ordered Ga0.2Al0.8Sb(11-20) slab [R3m], film thickness 4.4 Å; DFT (PBE); specific surface energy: 0.43 J m⁻²
Te2Se [P1]; r2SCAN meta-GGA; computed energy gap: 0.22 eV
Sc2Ge2S5 [P-3m1]; r2SCAN+rVV10; atomic volume: 20.6 Å³ per atom
Sr2Ca2Al6O13 [Fmm2]; SevenNet-l3i5 (machine-learned potential); G_H: 31.80 GPa; VRH Young's modulus: 84.91 GPa; max. Γ phonon freq. (computed cell): 847.5 cm⁻¹; excess enthalpy over a mechanical mixture of I-43m Ca4Al6O13 and I-43m Sr4Al6O13: 4.192 meV atom⁻¹
Ti3Co3GeSi2 [P31m]; TPSS (remark: doubtful: the average over energy may be far from the value at the Fermi level itself, and can even change the other way); density of states N(E) averaged over approximately E_F ± 0.4 eV: 0.704 states/eV per atom
ZnCdAl4O8 [F-43m], neutral vacant aluminum site, 28-atom supercell; DFT (PBE); maximum local spin moment: 0.417 Bohr magnetons
BiSbTe3 [P2/m], isolated sheet, number of layers: 1; PBEsol+D3 (remark: doubtful: it includes the strain energy of another functional's geometry); ΔH_f: -0.07 eV/atom
Ag3Cu2In [P-6m2], neutral copper on the indium site, 24-atom simulation cell, with respect to the elemental phases; DFT (PBEsol) (remark: doubtful: it includes the strain energy of another functional's geometry); formation enthalpy: -0.08 eV